With r²SCAN, we obtain for Ca₂Pd₉Zr (space group No. 123) a DOS within ~0.4 eV of E_F of 0.584 states/eV per atom.